Computed values

Within r²SCAN, Ni4Ru3FeNb4Mg4 [P-43m] is found to have a length of lattice vector a of 6.122 Å, a calculated density of 7.689 g cm⁻³ and a mean nearest-neighbour (NN) spacing of 2.632 Å.

Within evGW0@r2SCAN, Al2SSeTe [Cm] (on the lattice of Ga2SSeTe) is found to have a calculated Eg of 2.70 eV.

NaRb2NF6 [Fm-3m] (on the lattice of Cs2NaNF6) was studied in WC, where its calculated Eg equals 2.91 eV.

Within optB88-vdW, Nb4PbSrO12 [P2/m] is found to have a calculated Eg of 2.43 eV.

Within HSE, Sn2BiScPb2O9 [Cmmm] (on the lattice of Ba2ScBiSn2O9) is found to have a calculated minimum direct band gap of 3.094 eV and a median of the energy distribution of optical transitions of 6.603 eV.

Pt3ZrGe4 [Pm] was studied in GGA-PBEsol, where its calculated Eg equals 0.00 eV.

ReNbS3Se [P3m1] was studied in HSE (remark: doubtful: it includes the strain energy of another functional's geometry), where its enthalpy of formation equals -0.60 eV atom⁻¹.

Within GGA-PBEsol, HgLiCsTe2 [I-4m2] is found to have a length of lattice vector a of 4.602 Å, a cell length c of 15.38 Å, a calculated density of 6.071 g cm⁻³ and a mean nearest-neighbour (NN) spacing of 3.068 Å.